Calculated properties

- Mn substituting for Al at the coincidence interface of Al-terminated θ-CuAl2(001) with O-terminated α-quartz SiO2(0001), one solute atom per 1.08 nm², matched at 3:5 surface cells, rotated by 15°, SiO2 strained by 3.5% and -0.4%: RPBE (remark: the same calculation in r2SCAN missed its lab check; an idealized interface, with no sites tried inside the SiO2; the partner has distorted; the conductor would break within itself first; the fracture surfaces are metastable; the bare oxygen-rich face may have a lower form) Rice-Wang strengthening energy per solute atom (positive = strengthening, negative = embrittling), solute remaining on the CuAl2 surface -0.03 eV
- monoclinic hafnium oxide (space group P2_1/c, No. 14), Sn(Hf)-Y(Hf) pair, charge 0, spin 1/2, about C1 symmetry, nucleus: O with 3 Hf at 2.16 to 2.20 Å and 1 O at 2.23 Å, with the most spin: HSE ¹⁷O principal hyperfine coupling constant (smallest in magnitude) 37.8 MHz, principal component of A(¹⁷O) with the second-largest magnitude 38.4 MHz, largest-magnitude principal value of the ¹⁷O hyperfine tensor -248 MHz, core spin-polarisation contribution to A_iso(¹⁷O) 81.6 MHz
- amorphous 1:3:6 indium-gallium-zinc oxide, O atom (neighbours Ga at 1.83 Å (which has 4 O), Zn at 1.93 Å (4 O), Zn at 1.93 Å (4 O)), defect-free, quenched sample 7: HSE06 ΔSCF on r²SCAN geometries (remark: not checked against measurements; a learned potential made the glass) O 1s core-level shift (CLS) from the mean O binding energy in the pristine film -0.07 eV
- amorphous In-Ga mixed oxide with a molar In-to-Ga ratio of 1:2, In atom (bonded to 5 O; 2.19 Å from the defect) at an O vacancy holding one H (charge -1; as H on metal; the missing O was bonded to 3 In and 1 Ga; nearest metals Ga at 1.8 Å, In at 2.2 Å, In at 2.4 Å, In at 2.7 Å and Ga at 2.8 Å): HSE06 on r²SCAN geometries (remark: such values missed their lab check, which had only other elements; a learned potential made the glass; metals trap two of the electrons, and in HSE06 such forms are almost never as stable as charge +1; includes a lasting rearrangement of the glass) C_Q(¹¹⁵In) 59 MHz
- amorphous Ga-Zn mixed oxide with a molar Ga-to-Zn ratio of 5:1, Ga atom (bonded to 5 O; to 4 O without the defect; 3.97 Å from the defect) at an O vacancy (charge 0; the missing O was bonded to 3 Ga; nearest metals Ga at 1.6 Å, Ga at 1.7 Å, Ga at 2.3 Å, Ga at 3.2 Å and Ga at 3.3 Å): LAK on r²SCAN geometries (remark: such values missed their lab check; a learned potential made the glass; includes a lasting rearrangement of the glass) ⁷¹Ga quadrupole coupling constant (C_Q) -14.7 MHz
- Mn diffusion along the coincidence interface of Cu(111) with C-terminated 3C-SiC(-1-1-1), matched at 13:9 surface cells, rotated by 13.9°, SiC strained by -1.4% and -1.4%: GGA-PBEsol (remark: the same calculation in r2SCAN missed its lab check; an idealized interface) activation energy for migration of the Mn–vacancy pair on Cu sites along [-101] 0.96 eV, activation energy for migration of the Mn–vacancy pair on Cu sites along [1-21] 0.96 eV
- the reaction HCl* → Cl* + H* on Al/Ir-terminated IrAl(110) precovered with 7.8 Cl per nm², 1.02 nm² cell: rev-vdW-DF2 (remark: this method missed its lab check on clean surfaces' barriers; the layer rearranges into a higher form than its reference, and a lower one may exist; the barrier may be too high, as the path starts above the reactants' lowest state) reverse barrier referenced to the products adsorbed separately 0.79 eV
- reactant complex of the gas-phase reaction Si(CH3)3(NHSi(CH3)3) + Si(NH2)(OSiH3)3 → Si(CH3)3(NH2) + Si(CH3)3(NHSi(OSiH3)3), singlet; second reactant: a molecular model of an amino group on oxide; surface modeled: silicon oxynitride: ωB97X-D3(BJ) entropy change from the isolated reactants at 298 K and 1 bar -208.1 J/(mol K), Σq_Hirshfeld (atoms of reactant 1) 0.03 e
- Si-Si bond-cleavage reaction of SiF3-SiH2PH2 with OH⁻ in aqueous medium (P-doped Si cluster model), 3 further explicit waters, etchant at 1 mol/L, associative path: PBE0-D3(BJ)/SMD//B3LYP-D4 (remark: this method missed its lab check; the change with temperature is unreliable) log₁₀(k_TST/s⁻¹) per bond (80 °C, [etchant] = 1 M) 2.9
- reorganized amorphous Ta2O5 surface with OH termination after HCl adsorption to a coverage of 3.1 nm⁻², 1.27 nm² cell: r²SCAN+rVV10 (remark: from a provisional projection; one patch of a glass that a learned potential made; the starting surface has a lower form) ICOHP_avg,before of retained O–Ta back bonds for surface O that ends up bonded to 1 added H -6.59 eV, average O-Ta back-bond ICOHP after surface modification (unbroken bonds, surface O with 1 added H) -4.25 eV
- Hf (hafnium) (space group P6_3/mmc, No. 194), vacancy-assisted In migration, on Hf's site, paired with a vacancy of Hf: optB86b-vdW on r²SCAN geometries (remark: the same calculation in r2SCAN missed its lab check on differences between solutes) diffusion activation energy at the equilibrium vacancy concentration 3.15 eV, diffusion activation energy at constant vacancy concentration 0.83 eV
- (111)-oriented CoSi2 with a bare surface ending in the atomic planes Si, Co, Si, Cl atom (in Cl5W; bonded to W; Cl-W 2.37 Å) of reacted WCl6 (split into Cl5W (on Co and Si) and Cl (on Si)), coverage 0.91 per nm²: r²SCAN+rVV10 (remark: other products may be lower) perpendicular height above the outermost heavy atom of the adsorbate-free substrate 4.3 Å
- yttrium and molybdenum co-doped tetragonal-phase HfO2 (P42/nmc), at 12.5% and 6.25% of cation sites, respectively, stress-free, one quasi-random Hf26Y4Mo2O64 cell: GGA-PBEsol (remark: the same calculation in r2SCAN+rVV10 missed its lab check; the tetragonal cell is distorted, and is tetragonal only on average) energy above the polar orthorhombic phase (Pca2_1) -3.9 meV per formula unit
- monoclinic gallium oxide, Se(O), on the O site with 4 Ga neighbours at a mean 2.01 Å, net spin 0 μB at charge +6 and 1 μB at charge +5: r²SCAN (remark: it has rearranged away from the named sites; one charge is never the lowest (negative U); an unsure charge correction; from an extrapolated curve; such barriers missed their lab check, and real ones can be far lower) electron capture barrier E_b (classical, CCD, initial charge state q = +6) 0.14 eV, electron capture barrier from Marcus theory (initial charge state +6) 0.09 eV
- Nb (niobium) (space group Im-3m, No. 229), freestanding 1.17 nm (110) film, 5 atomic layers, with 6.4 O atoms/nm² adsorbed in an ordered layer on the top face, 300 K, current along [1-1-1]: r²SCAN (remark: not checked against measurements) ballistic-limit G/W 16.2 G₀/nm, Sharvin conductance per unit area 1.07 ×10¹⁵ S/m², ballistic conductance per area normalized to the bulk value 0.577, conductivity normalised by its bulk value at the same constant τ 0.349, G_bal/G_bal,clean along the same crystal direction 0.781
- amorphous 5:1:3 indium-gallium-zinc oxide, Zn atom (bonded to 5 O; 2.83 Å from the defect) at interstitial H (charge -1; as a hydroxyl; nearest metals In at 2.5 Å, In at 2.5 Å, Zn at 2.5 Å, In at 2.6 Å and In at 2.7 Å): r²SCAN (remark: such values missed their lab check; a learned potential made the glass; it may ionize in a larger cell; metals trap two of the electrons, and in HSE06 such forms are almost never as stable as charge +1; includes a lasting rearrangement of the glass) zinc-67 quadrupolar coupling C_Q 6.7 MHz, quadrupolar asymmetry 0.76